DFT results

| crystal | symmetry | method | remark | result |
|---|---|---|---|---|
| monoclinic ordered In₀.₂₅Ga₀.₇₅P₀.₅Sb₀.₅ | Pm, monoclinic | PBE+D3 | - | density of states within about 0.2 eV of the Fermi level 0.044 states/eV per atom |
| Zr2Nb3N5 | I4/mmm | AM05 | doubtful: it includes the strain energy of another functional's geometry | energy of formation -1.61 eV/atom |